PET-OMAD-S (machine-learned potential) run on AlLaPAs in P-4m2 finished: energy of formation = -0.59 eV per atom
SevenNet-0 (machine-learned potential) run on RuKF6 in P312 finished: volume = 19.7 Å³ per atom
r2SCAN run on Ca4BaTe5 in C2/m, (001) in-plane biaxial strain of -1.5% finished: energy relative to the unstrained cell = 3.882 meV/atom, mean in-plane stress, positive in tension = -1.218 GPa
TM run on Rh2CuGe in Fm-3m finished: volume = 13.0 Å³ per atom
r2SCAN run on SnCGe2 in P-4m2 (remark: doubtful: it includes the strain energy of another functional's geometry) finished: energy of formation = 0.75 eV per atom
HSE06 run on Nb3HfP2 in I4mm finished: calculated band gap = 0.00 eV
SevenNet-l3i5 (machine-learned potential) run on PbVO2 in R-3m, uniaxial strain ε = -1% along [11-20] finished: lowest optical phonon at the zone centre (negative if imaginary) = 47.91 cm⁻¹
PET-OMat-S (machine-learned potential) run on Ni4TiHf in F-43m finished: bulk modulus = 180 GPa